We ran hybrid DFT (HSE06) on Li on Al's site next to Ti on Al's site in wurtzite AlN (space group P63mc) (charge +1, spin 1, about C1 symmetry, nucleus: Li with 4 N at 1.91 to 2.28 Å, part of the defect, 2.16 Å from the atom with the most spin) (remark: the ground state is unsure) and found that its principal ⁷Li hyperfine value (smallest in size) is -0.58 MHz, its principal ⁷Li hyperfine value (middle in size) is -2.23 MHz and its principal ⁷Li hyperfine value (largest in size) is -6.41 MHz.

We ran hybrid DFT (HSE06) on a defect pair of substitutional Li on the Zn site and substitutional W on the In site in InGaZnO4 (IGZO) (space group P2/m) (Ga and Zn ordered in rows, charge +1, spin 1/2, on the In site with 6 O at a mean 2.19 Å, about C1 symmetry, nucleus: Li with 5 O at 1.93 to 2.23 Å, part of the defect, 3.62 Å from the atom with the most spin) (remark: sensitive to the k-mesh) and found that its principal ⁷Li hyperfine value (smallest in size) is -0.52 MHz, its principal ⁷Li hyperfine value (middle in size) is -0.62 MHz and its principal ⁷Li hyperfine value (largest in size) is 1.07 MHz.